ordered MoAs₀.₅P₀.₅(010) slab [Pmc2₁, orthorhombic], film 19.2 angstroms in thickness / PBE+rVV10L / calculated E_gap: 0.00 eV
MoSeTe [P6₃mc, hexagonal], 2D sheet, 3L / HSE06@PBE (remark: doubtful: the step to a band edge, which was taken from another method's bands, may not hold here) / calculated E_gap: 0.69 eV
aluminum nitride(110) slab [Fm3̄m, cubic], film 8.6 angstroms in thickness / PBEsol / calculated E_gap: 1.02 eV [experiment: bulk AlN (P63mc): band gap 6.0 eV (direct)]
ordered SnPtSe₁.₅S₂.₅, 2D sheet / HSEsol / calculated E_gap: 1.63 eV